Compound & System & Method & Remark & Result \\
\hline
adsorbed MoF6 on a bare monoclinic HfO2 (001) surface & coverage 0.95 per nm², reacted: split into MoF4 (on Hf and O) and 2 × F (on Hf), 2 Mo-F bonds opened & RPBE-D3//r2SCAN+rVV10 & not checked against measurements; the surface is metastable, as it has a lower form; other products may be lower & ΔE_ads, reactive, from the gas phase (exothermic < 0) -4.16 eV \\
trimethylsilylated α-cristobalite SiO2(101) (2.4 OSiMe3/nm², 2.4 OH/nm²) & O atom (in a molecule with no bond to the surface; bonded to C and Si; one of 4 alike) of intact adsorbed Si(OEt)4, adsorbed at a surface density of 0.61 × 10¹⁴ per cm² & r2SCAN ΔSCF on r2SCAN+rVV10 geometries & its lab check passed, but had no case like this; one of several forms of this termination & binding energy Eb of the oxygen 1s level with respect to the vacuum level of the surface without adsorbates (calibrated to one measured line) 537.24 eV; EB(O 1s) − EB(substrate O 1s) -0.03 eV; ΔBE_initial(O 1s) vs. substrate peak -0.06 eV; core-hole screening contribution to the O 1s BE shift relative to the substrate signal 0.03 eV \\